ReW3Se7Te (P3m1); r2SCAN+D3(BJ); volume: 21 Å³/atom